DFT results

Calculations on PdPtAl3 (space group P3m1) with r²SCAN yield a wavelength of the reflectance dip of 400 nm and a reflectance R(λ_dip) of 38 %.

With r2SCAN + SOC, we obtain for FrClF4 (space group C2/c) a spin splitting of the valence band of 0.00 meV, a spin-splitting parameter α of the valence band of 0.00 eV Å, a conduction-band spin splitting of 0.00 meV and a CB spin-splitting coefficient α of 0.00 eV Å.

With r²SCAN, we obtain for Y3Mg4S8 (space group C2/m) an Y-4d N(EF) per eV per Y atom of 0.62 and a S-3p N(EF) per eV per S atom of 0.019.

With r²SCAN, we obtain for ErCuIn (space group P-62m) an unscreened plasma energy of the conduction electrons of 3.89 eV, a lowest of the three principal unscreened plasma energies of 2.55 eV, a ħω of the lowest plasmon of 13.48 eV, a Q_LSP (−ε′/ε″) at 633 nm of 0.10, a percentage of solar radiation absorbed by an opaque slab of 42 % and a visible light transmittance of a 10 nm film of 25 %.

Calculations on ScHf2NbN4 (space group P2/m) with r²SCAN (remark: metallic, and in good metals electrons carry most of the heat) yield a ratio of bulk to shear moduli (K/G) of 1.61, a longitudinal speed of sound of 6.95 km/s, a shear wave velocity of 4.05 km/s, a mean sound velocity vm of 4.50 km/s, a Debye temperature θD of 597 K and a minimum lattice thermal conductivity κ_min of 1.7 W/m-K.

Calculations on Cd(O2)Cl2 (space group C2/m) with r2SCAN+rVV10 shifted to the HSE06 gap yield a photon energy at which the direct absorption coefficient reaches 1 μm⁻¹ of 4.97 eV, a calculated absorption onset relative to the band gap of 0.04 eV, a photon energy at which the direct absorption coefficient reaches 10 μm⁻¹ of 5.12 eV, an α at 589 nm (direct transitions only) of 0.00 per μm and an ideal solar cell efficiency for a 0.5 μm thick absorber with direct absorption only of 0.0 %.

With r²SCAN, we obtain for LuNiC2 (space group Amm2) a mean Bader effective charge QB of Lu of 1.85 e, a mean Bader effective charge QB of Ni of 0.12 e and a mean Bader effective charge QB of C of -0.98 e.

Calculations on ZrRuPtZn (space group F-43m) with r²SCAN yield a density of states at the Fermi level of 0.10 per eV per atom.